Computed values

OFR2 predicts that NiPtCuAl5 in P4mm has a computed band gap of 0.00 eV. HSE predicts that InGaAl5P7 in No. 160 (+2% biaxial strain parallel to (0001), zero out-of-plane strain) has a computed band gap of 1.98 eV.